Computed values

At the transition-state theory on rev-vdW-DF2//r2SCAN+rVV10 (no better than guessing on published processes) level, the initial uptake of Mo(C6H6)2 after the inhibitor acetic acid (100 Pa; a layer with a one-molecule gap in each cell wherever it stays) on bare W(110) against amorphous Si3N4 having 4.3 NH2 and 4.3 NH sites per nm² (precursor at 10 Pa) (remark: this method missed its lab check on sticking probabilities; first steps on ideal surfaces, not a film's selectivity; one patch of a glass that a learned potential made; the slab has a lower form; this approach missed its lab check on selectivity; uptake on Si3N4 is rough; uptake on W(110) is rough) shows a log10 of the relative uptake rate on W(110) versus Si3N4 at 150 °C of -32.3, a log10 of the relative uptake rate on W(110) versus Si3N4 at 250 °C of -26.2 and a log10 of the relative uptake rate on W(110) versus Si3N4 at 350 °C of -22.0.